Calculated properties

- CH$_{3}$C(CH$_{2}$)CH$_{2}$ adsorbate on Al/Cu-terminated θ-phase CuAl$_{2}$(101): rev-vdW-DF2 (remark: the surface itself rearranges) minimum adsorbate–surface C–Al distance 2.02 Å, minimum adsorbate–surface C–Cu distance 2.23 Å, maximum C-C bond length within the adsorbate 1.50 Å